{"formula": "amorphous InGaZnO4 of low density (5.53 g/cm³)", "case": "Zn atom (neighbours O at 1.90, 2.00, 2.02 and 2.11 Å; H at 1.78 Å; nearest metal Ga at 2.83 Å; 1.78 Å from the defect) at interstitial H (charge 0; as H on metal; nearest metals Zn at 1.8 Å, Zn at 1.8 Å, Zn at 2.5 Å, Zn at 2.6 Å and Ga at 2.8 Å)", "xc": "HSE06 on r²SCAN geometries", "remark": "a learned potential made the glass; the structure isn't a minimum in HSE06; the isotropic part lacks core polarization; this form is never the stable one in HSE06", "A_iso(⁶⁷Zn) [MHz]": -59.2, "principal value of A(⁶⁷Zn) with the smallest magnitude [MHz]": -41.8, "intermediate-magnitude principal value of the ⁶⁷Zn hyperfine tensor [MHz]": -62.7, "⁶⁷Zn hyperfine tensor eigenvalue of greatest magnitude [MHz]": -73.2}
{"formula": "amorphous Ga-Zn-O with Ga:Zn = 1:5", "case": "Zn atom (neighbours O at 1.86, 1.99, 2.05 and 2.11 Å; nearest metal Zn at 2.82 Å; 3.46 Å from the defect) at an O vacancy holding two H (charge +1; as two H on metals; the missing O was bonded to 2 Ga and 1 Zn; nearest metals Ga at 1.7 Å, Zn at 1.8 Å, Ga at 2.9 Å, Zn at 3.5 Å and Zn at 3.5 Å)", "xc": "LAK on r²SCAN geometries", "remark": "a learned potential made the glass; the isotropic part lacks core polarization; this form is never the stable one in HSE06", "A_iso(⁶⁷Zn) [MHz]": -0.4, "principal value of A(⁶⁷Zn) with the smallest magnitude [MHz]": -1.3, "intermediate-magnitude principal value of the ⁶⁷Zn hyperfine tensor [MHz]": -1.6, "⁶⁷Zn hyperfine tensor eigenvalue of greatest magnitude [MHz]": 1.7}
{"formula": "amorphous Ga-Zn-O with Ga:Zn = 1:1", "case": "Zn atom (neighbours O at 1.95, 1.97, 1.98 and 2.00 Å; nearest metal Zn at 2.72 Å; 4.87 Å from the defect) at an O vacancy holding one H (charge 0; as H on metal; the missing O was bonded to 2 Ga and 2 Zn; nearest metals Ga at 1.8 Å, Ga at 1.8 Å, Zn at 2.3 Å, Zn at 2.3 Å and Zn at 3.5 Å)", "xc": "DFT-r2SCAN", "remark": "not checked against measurements; a learned potential made the glass; the isotropic part lacks core polarization; this form is never the stable one in HSE06", "A_iso(⁶⁷Zn) [MHz]": 17.9, "principal value of A(⁶⁷Zn) with the smallest magnitude [MHz]": 17.2, "intermediate-magnitude principal value of the ⁶⁷Zn hyperfine tensor [MHz]": 17.4, "⁶⁷Zn hyperfine tensor eigenvalue of greatest magnitude [MHz]": 19.2}
{"formula": "In-Ga-Zn oxide (amorphous, 1:3:6 metal atomic ratio)", "case": "Zn atom (neighbours O at 1.90, 1.92 and 1.96 Å; H at 1.89 Å; nearest metal Ga at 2.95 Å; 1.89 Å from the defect) at an O vacancy holding one H (charge 0; as H on metal; the missing O was bonded to 2 In, 1 Ga and 1 Zn; nearest metals In at 1.9 Å, Zn at 2.0 Å, Ga at 2.6 Å, In at 2.6 Å and Zn at 3.0 Å)", "xc": "DFT-r2SCAN", "remark": "not checked against measurements; a learned potential made the glass; the isotropic part lacks core polarization; this form is never the stable one in HSE06", "A_iso(⁶⁷Zn) [MHz]": 9.9, "principal value of A(⁶⁷Zn) with the smallest magnitude [MHz]": 8.8, "intermediate-magnitude principal value of the ⁶⁷Zn hyperfine tensor [MHz]": 9.4, "⁶⁷Zn hyperfine tensor eigenvalue of greatest magnitude [MHz]": 11.7}
{"formula": "amorphous Ga-Zn-O with Ga:Zn = 1:2", "case": "Zn atom (neighbours O at 1.94, 1.96 and 1.97 Å; nearest metal Zn at 2.67 Å; 1.73 Å from the defect) at an O vacancy (charge +1; the missing O was bonded to 4 Zn; nearest metals Zn at 1.7 Å, Zn at 1.7 Å, Zn at 2.2 Å, Zn at 3.2 Å and Zn at 3.3 Å)", "xc": "DFT-r2SCAN", "remark": "not checked against measurements; a learned potential made the glass; the structure isn't a minimum in HSE06; the isotropic part lacks core polarization; this form is never the stable one in HSE06", "A_iso(⁶⁷Zn) [MHz]": 242, "principal value of A(⁶⁷Zn) with the smallest magnitude [MHz]": 229, "intermediate-magnitude principal value of the ⁶⁷Zn hyperfine tensor [MHz]": 233, "⁶⁷Zn hyperfine tensor eigenvalue of greatest magnitude [MHz]": 265}
{"formula": "amorphous In-Ga-Zn oxide (In:Ga:Zn = 1:1:4)", "case": "Zn atom (neighbours O at 1.91, 1.98 and 2.01 Å; nearest metal Zn at 2.84 Å; 1.88 Å from the defect) at an O vacancy (charge +1; the missing O was bonded to 1 Ga and 2 Zn; nearest metals Ga at 1.7 Å, Zn at 1.9 Å, Zn at 2.8 Å, Ga at 3.3 Å and Zn at 3.4 Å)", "xc": "DFT-r2SCAN", "remark": "not checked against measurements; a learned potential made the glass; the isotropic part lacks core polarization; this form is never the stable one in HSE06", "A_iso(⁶⁷Zn) [MHz]": 154, "principal value of A(⁶⁷Zn) with the smallest magnitude [MHz]": 144, "intermediate-magnitude principal value of the ⁶⁷Zn hyperfine tensor [MHz]": 147, "⁶⁷Zn hyperfine tensor eigenvalue of greatest magnitude [MHz]": 170}
{"formula": "amorphous In-Zn-O with In:Zn = 1:3", "case": "Zn atom (neighbours O at 1.94, 1.96 and 1.97 Å; nearest metal Zn at 2.69 Å; 2.0 Å from the defect) at an O vacancy (charge +1; the missing O was bonded to 4 Zn; nearest metals Zn at 1.7 Å, Zn at 2.0 Å, Zn at 2.4 Å, Zn at 2.5 Å and Zn at 3.4 Å)", "xc": "DFT-r2SCAN", "remark": "not checked against measurements; a learned potential made the glass; the isotropic part lacks core polarization; this form is never the stable one in HSE06", "A_iso(⁶⁷Zn) [MHz]": 162, "principal value of A(⁶⁷Zn) with the smallest magnitude [MHz]": 152, "intermediate-magnitude principal value of the ⁶⁷Zn hyperfine tensor [MHz]": 156, "⁶⁷Zn hyperfine tensor eigenvalue of greatest magnitude [MHz]": 179}